DFT results

[r2SCAN+rVV10] Bi(0001) on a Ca-terminated CaZrO3(010) (orthorhombic perovskite structure) substrate (remark: this method failed a lab check: a work of adhesion's change between two substrates): W_sep = 0.430 J/m2, W_adh (upper limit 2 × metal surface energy) = 0.426 J/m2, contact angle = 68.2 deg
[r2SCAN+rVV10] fcc Pt(111) grown on rhombohedral Ca2PI(0001) (remark: this method failed a lab check: work of separation): W_sep = 0.739 J/m2
[r2SCAN+rVV10] tetragonal Mn2Au(001) grown on cubic CaTe(100) (remark: this method failed a lab check: work of separation): W_sep = 0.938 J/m2
[r2SCAN+rVV10] orthorhombic MgB7(011) grown on wurtzite-derived Zn2PN3(100): W_sep = 2.04 J/m2, shortest interatomic distance across the interface = 1.57 Å, interface dipole = 0.975 eV